Calculated properties

Ba2PbV6O18 [No. 21]; WC (remark: doubtful: it includes the strain energy of another functional's geometry); energy of mixing from BaV2O6 and PbV2O6 in the C222 structure 4.349 meV/atom